First-principles data

| formula | symmetry | case | functional | mean outward displacement of first-shell atoms from the defect site [Å] | maximum host-atom displacement [Å] |
|---|---|---|---|---|---|
| tetragonal ZrHfGe2O8 | I-4 | neutral antisite hafnium on the germanium sublattice (site 1 of 2), 24-site supercell | DFT (PBE) | 0.173 | 0.178 |
| tetragonal ZrBrCl | P4/nmm | neutral chlorine vacancy defect, 24-site supercell | DFT (PBE) | -0.814 | 0.815 |
| trigonal Si2CGe | P3m1 | neutral antisite silicon on the carbon sublattice, biaxially strained by +2% in the (0001) plane (ordered-cell indices), supercell of 36 atoms | DFT (PBEsol) | 0.283 | 0.329 |
| hexagonal AlGaIn2O6 | P-6m2 | neutral oxygen vacancy defect (next to 1 Ga and 3 In), 30-site supercell | r2SCAN meta-GGA | -0.033 | 0.162 |
| stumpflite (PtSb) | - | neutral platinum vacancy defect, 32-site supercell | DFT (PBE) | -0.052 | 0.191 |
| indium(III) arsenide | - | neutral arsenic vacancy defect, 32-site supercell | r2SCAN meta-GGA | -0.265 | 0.265 |
| monoclinic Ti3Hf3C2N4 | Cm | neutral titanium vacancy defect (next to 2 C and 4 N), 36-site supercell | r2SCAN meta-GGA | 0.107 | 0.173 |
| monoclinic AsSbS3 | C2/m | neutral antimony vacancy defect, 30-site supercell | r2SCAN+D3(BJ) | 0.118 | 0.809 |
| AlNb2C MAX phase | - | neutral carbon vacancy defect, 32-site supercell | DFT (PBE) | 0.010 | 0.019 |
| rhombohedral Al2Ga3As5 | R3m | neutral antisite gallium on the arsenic sublattice (site 1 of 5), 40-site supercell | DFT (PBEsol) | 0.027 | 0.111 |
| Al7Te10 | R32 | neutral Te vacancy (site 1 of 5), 34-atom cell | DFT (PBEsol) | -0.354 | 0.571 |
| ScGa3Al2N6 | Cm | neutral N vacancy (site 1 of 6), 36-atom cell | DFT (PBE) | 0.015 | 0.159 |
| Hf3ZrC2N2 | Pm | neutral N vacancy (next to 4 Hf and 2 Zr), 32-atom cell | DFT (PBEsol) | 0.061 | 0.080 |
| monoclinic ZnMg5O6 | P2/m | neutral oxygen vacancy defect (site 3 of 4), 24-site supercell | DFT (PBE) | -0.035 | 0.273 |
| rhombohedral In2Sc5YN8 | R3m | neutral antisite scandium on the indium sublattice (site 2 of 2), 48-site supercell | r2SCAN meta-GGA | -0.046 | 0.050 |
| trigonal PtCs2C2 | P-3m1 | neutral carbon vacancy defect, 30-site supercell | r2SCAN meta-GGA | -0.210 | 0.229 |
| hexagonal WMoSe4 | P-6m2 | neutral selenium vacancy defect (next to 3 Mo), 24-site supercell | PBE+D3(BJ) | -0.045 | 0.055 |
| hexagonal Ge5Si | P6_3mc | neutral germanium vacancy defect (site 2 of 5), 36-site supercell | DFT (PBE) | -0.370 | 0.441 |
| rock salt lead(II) telluride | Fm-3m | neutral lead vacancy defect, 32-site supercell | DFT (PBEsol) | 0.004 | 0.031 |
| triclinic Sc2Sb4Se6Te3 | P1 | neutral scandium vacancy defect (next to 6 Se), 30-site supercell | r2SCAN+D3(BJ) | 0.177 | 0.665 |
| cubic Mo4TaSc | F-43m | neutral molybdenum vacancy defect, 24-site supercell | DFT (PBE) | -0.150 | 0.162 |
| hexagonal MoSSe | P-6m2 | neutral antisite molybdenum on the sulfur sublattice, 24-atom supercell at +2% (0001) epitaxial strain | rev-vdW-DF2 | -0.060 | 0.093 |
| trigonal Pb2AlCo2 | P-3m1 | neutral aluminum vacancy defect, 30-site supercell | DFT-LDA | -0.089 | 0.117 |
| CsCl-type ZrOs | - | neutral zirconium vacancy defect, 32-site supercell | DFT (PBE) | 0.045 | 0.099 |